[r2SCAN meta-GGA] tetragonal rutile stannic oxide, substitutional C on the O site, q = +2 (remark: such values missed their lab check, which had only other elements): Sn 3d initial-state CLS (binding-energy scale, perfect-crystal reference) of one atom at a distance of 0.8 Å from the defect centre = 0.81 eV, Sn 3d initial-state CLS (binding-energy scale, perfect-crystal reference) of one atom at a distance of 3.1 Å from the defect centre = 0.88 eV, Sn 3d initial-state CLS (binding-energy scale, perfect-crystal reference) of one atom at a distance of 3.2 Å from the defect centre = 1.05 eV, Sn 3d initial-state CLS (binding-energy scale, perfect-crystal reference) of one atom at a distance of 3.5 Å from the defect centre = 0.88 eV, Sn 3d initial-state CLS (binding-energy scale, perfect-crystal reference) of one atom at a distance of 4.5 Å from the defect centre = 0.99 eV